DFT results

Compound	Space group	Functional	Formation energy [eV per atom]
Co3Pt	Pm-3m	r²SCAN	-0.08